Calculated properties

We ran DFT (PBEsol) on KAgBr2 (Pmmm) (3 + 3 superlattice) and found that its mean distance from Ag to its 6 nearest neighbours is 2.922 Å.